## AgY$_4$La in P4/mmm, no. 123
SevenNet-0 (machine-learned potential) results
bulk modulus B$_0$: 43 GPa

## Bi$_4$YLa$_3$ in Cmmm, no. 65
HSE06 hybrid DFT results
lowest ω$_{opt}$(Γ) (< 0 if imaginary): 48.02 cm^-1

## Al$_5$GaSbAs$_5$ in P3m1, no. 156, biaxially strained by -4.5% in the (0001) plane, cell otherwise fixed
r2SCAN meta-GGA results
energy difference ΔE with respect to the unstrained lattice: 59.11 meV atom⁻¹
mean biaxial stress (tension positive): -9.670 GPa

## Co2VSi2 in I4/mmm
PET-OMat-S (machine-learned potential) results
lowest ω$_{opt}$(Γ) (< 0 if imaginary): 116.0 cm^-1

## Mn$_2$CaNAs in Cmcm, no. 63
WC results
largest atomic spin magnetic moment: 2.284 Bohr magnetons

## AgPt$_2$Y in I4/mmm, no. 139
GGA-PBEsol results
remark: without LO-TO splitting
maximum zone-center phonon frequency (no LO-TO splitting): 192 cm^-1

## NiIrSb in P4/nmm, no. 129
PET-OMat-S (machine-learned potential) results
remark: without LO-TO splitting
maximum zone-center phonon frequency (no LO-TO splitting): 242 cm^-1

## NbTlNa$_2$O$_4$ in I$\bar{4}$2m, no. 121, (001)-plane biaxial strain: -1%
GGA-PBEsol results
energy difference ΔE with respect to the unstrained lattice: 0.589 meV atom⁻¹
mean biaxial stress (tension positive): -0.557 GPa

## PbBa$_2$S$_3$ in P$\bar{3}$m1, no. 164
GGA-PBEsol results
remark: doubtful
directionally averaged lattice thermal conductivity κ$_L$ at 300 K: 1.133 W m⁻¹ K⁻¹
c-axis lattice thermal conductivity at 300 K: 0.972 W m⁻¹ K⁻¹

## Ag2WSe4 in I-42m
SCAN results
direction-averaged hole mass m$_h$ (harmonic mean): 0.684 m0

## TiSi$_3$C$_4$ in Cm, no. 8
r2SCAN meta-GGA results
calculated smallest valence-to-conduction band gap at the same k-point: 1.883 eV

## ScAl2F9 in P-3m1
r²SCAN+D3(BJ)-ATM results
formation enthalpy: -4.0 eV per atom

## ScAlF6 in R-3
GGA-PBEsol results
volume per atom: 14 Å^3/atom

## D022 niobium trialuminide in I4/mmm, no. 139, -1.5% axial strain along [100] at fixed cross-section
GGA-PBEsol results
calculated bandgap: 0.0 eV
measured: unstrained NbAl3 (tI8 (Al3Ti type), I4/mmm): band gap = 0 eV (a metal, no gap)

## Mo2TiS3Se3 in R3, on the lattice of Zr2TiS3Se3
DFT-LDA results
largest atomic spin magnetic moment: 0.000 Bohr magnetons

## AuPt$_2$La in P4/mmm, no. 123
PET-OMAD-S (machine-learned potential) results
remark: without LO-TO splitting
maximum zone-center phonon frequency (no LO-TO splitting): 136 cm^-1